First-principles data

| Formula | Symmetry | System | Functional | G_VRH [GPa] | E_Hill [GPa] | Highest zone-center phonon frequency of the computed cell [cm-1] | Energy per atom referenced to the P2/m atomic arrangement [meV atom⁻¹] | νH | Longitudinal acoustic velocity (polycrystalline average) [km/s] |
|---|---|---|---|---|---|---|---|---|---|
| PtLa4SeS2 | #74 | ordering with Imma symmetry, 62% of pairs unlike | PET-MAD-S 1.6 (machine-learned potential) | 36.17 | 93.30 | 229.2 | 6.162 | 0.290 | 4.210 |